BaPb6Sn2 [P4/mmm]
functional: Ziman's formula (on r²SCAN's electron-phonon coupling, with PBEsol's spin-orbit correction)
relative increase in electron-phonon resistivity with temperature at 300 K in r²SCAN (spin-orbit correction included, if any): 0.336 % per K

orthorhombic CGeTa₃ [Cmcm]
functional: Ziman's formula (on r²SCAN's electron-phonon coupling, with PBEsol's spin-orbit correction)
relative increase in electron-phonon resistivity with temperature at 300 K in r²SCAN (spin-orbit correction included, if any): 0.384 % per K

rhombohedral C₂TaZr [R-3m]
functional: Ziman's formula (on r²SCAN's electron-phonon coupling, with PBEsol's spin-orbit correction)
relative increase in electron-phonon resistivity with temperature at 300 K in r²SCAN (spin-orbit correction included, if any): 0.447 % per K

hexagonal Ni₂SbTe [P-6m2]
functional: Ziman's formula (on r²SCAN's electron-phonon coupling, with PBEsol's spin-orbit correction)
relative increase in electron-phonon resistivity with temperature at 300 K in r²SCAN (spin-orbit correction included, if any): 0.354 % per K

tetragonal Hf₂HgPd₃ [P4mm]
functional: Ziman's formula (on r²SCAN's electron-phonon coupling, with PBEsol's spin-orbit correction)
relative increase in electron-phonon resistivity with temperature at 300 K in r²SCAN (spin-orbit correction included, if any): 0.348 % per K

TaGe [P213]
functional: Ziman's formula (on r²SCAN's electron-phonon coupling, with PBEsol's spin-orbit correction)
relative increase in electron-phonon resistivity with temperature at 300 K in r²SCAN (spin-orbit correction included, if any): 0.359 % per K

tetragonal Ca₂Ge₂Sn [P4/mbm]
functional: Ziman's formula (on r²SCAN's electron-phonon coupling, with PBEsol's spin-orbit correction)
relative increase in electron-phonon resistivity with temperature at 300 K in r²SCAN (spin-orbit correction included, if any): 0.349 % per K

niobium tin carbide MAX phase [P6₃/mmc]
functional: Ziman's formula (on r²SCAN's electron-phonon coupling, with PBEsol's spin-orbit correction)
relative increase in electron-phonon resistivity with temperature at 300 K in r²SCAN (spin-orbit correction included, if any): 0.399 % per K

monoclinic CoHf₂In [C2/m]
functional: Ziman's formula (on r²SCAN's electron-phonon coupling, with PBEsol's spin-orbit correction)
relative increase in electron-phonon resistivity with temperature at 300 K in r²SCAN (spin-orbit correction included, if any): 0.348 % per K

orthorhombic BiS₂Sc₄ [Cmcm]
functional: Ziman's formula (on r²SCAN's electron-phonon coupling, with PBEsol's spin-orbit correction)
relative increase in electron-phonon resistivity with temperature at 300 K in r²SCAN (spin-orbit correction included, if any): 0.368 % per K

orthorhombic Bi₂InPd₈ [Immm]
functional: Ziman's formula (on r²SCAN's electron-phonon coupling, with PBEsol's spin-orbit correction)
relative increase in electron-phonon resistivity with temperature at 300 K in r²SCAN (spin-orbit correction included, if any): 0.344 % per K

Sr2PtZn3 [Fmmm]
functional: Ziman's formula (on r²SCAN's electron-phonon coupling, with PBEsol's spin-orbit correction)
relative increase in electron-phonon resistivity with temperature at 300 K in r²SCAN (spin-orbit correction included, if any): 0.346 % per K

rhombohedral Pt₃Se₄ [R-3m]
functional: Ziman's formula (on r²SCAN's electron-phonon coupling, with PBEsol's spin-orbit correction)
relative increase in electron-phonon resistivity with temperature at 300 K in r²SCAN (spin-orbit correction included, if any): 0.354 % per K

Sc3Sb2Te [Immm]
functional: Ziman's formula (on r²SCAN's electron-phonon coupling, with PBEsol's spin-orbit correction)
relative increase in electron-phonon resistivity with temperature at 300 K in r²SCAN (spin-orbit correction included, if any): 0.367 % per K

1T-titanium ditelluride [P-3m1]
functional: Ziman's formula (on r²SCAN's electron-phonon coupling, with PBEsol's spin-orbit correction)
relative increase in electron-phonon resistivity with temperature at 300 K in r²SCAN (spin-orbit correction included, if any): 0.354 % per K

tetragonal SeTa₂ [P4/nmm]
functional: Ziman's formula (on r²SCAN's electron-phonon coupling, with PBEsol's spin-orbit correction)
relative increase in electron-phonon resistivity with temperature at 300 K in r²SCAN (spin-orbit correction included, if any): 0.351 % per K